{"formula": "HfF₄(100) with one added HfF₄ unit", "case": "added Hf atom (originally bonded to 6 F) carrying 2 NMe2 (the surface has 2 F fewer), 1.52 nm² cell", "xc": "r2SCAN+rVV10", "Bader charge of the Hf atom [e]": 2.63, "total Bader charge of the ligands [e]": -0.97, "outward displacement of the Hf atom [Å]": 0.09, "length of the Hf atom's shortest bond to the surface [Å]": 2.13, "number of the Hf atom's remaining bonds to the surface": 4}
{"formula": "fluorinated monoclinic HfO2(-111), with 18.3 F per nm²", "case": "top Hf atom (originally bonded to 6 F; already out on the surface, 6.3 Å from its lattice site) carrying 1 OCH3 (the surface has 1 F fewer), in a rebuilt form of the surface, 1.31 nm² cell", "xc": "r2SCAN+rVV10", "remark": "includes a rearrangement of the surface; the surface has many rebuilt forms, and lower ones may exist; the surface is metastable, as it has a lower form", "Bader charge of the Hf atom [e]": 2.84, "total Bader charge of the ligands [e]": -0.62, "outward displacement of the Hf atom [Å]": -1.28, "length of the Hf atom's shortest bond to the surface [Å]": 2.08, "number of the Hf atom's remaining bonds to the surface": 3}